DFT results

* Mg at the (11-21)[1-100] symmetric tilt grain boundary of hcp Ru, site of lowest segregation energy, one solute atom per 0.84 nm²: r2SCAN distance between the magnesium solute and its closest ruthenium neighbor 2.59 Å, Bader charge on the Mg solute atom 1.59 e, volume of the Voronoi polyhedron around the Mg solute 14.4 Å3